Simulation summary

SrHN (space group I4mm)
functional: DFT-PBEsol
volume: 13.9 Å³ per atom

Au₄Ag (space group I4/mmm)
functional: DFT-HSE06
volume: 17.6 Å³ per atom

Rh₂CuAl (space group P4mm)
functional: DFT-PBEsol
volume: 12.9 Å³ per atom

Y₂SiAlC (space group P4/mmm)
functional: DFT-HSE06
volume: 18.8 Å³ per atom